Calculated properties

compound & symmetry & method & density of states within about 0.4 eV of the Fermi level [states/eV per atom] \\
\hline
NbIr3 & Pm-3m & r2SCAN+SOC & 0.398 \\